r2SCAN with semicore states gives an O atom (bonded to 1 In, 2 Ga and 1 Zn at 1.88 to 2.23 Å) in amorphous InGaZnO4 of low density (4.75 g/cm³) (defect-free, quenched sample 4) (remark: such values missed their lab check; a learned potential made the glass) a C_Q(¹⁷O) of 3.93 MHz.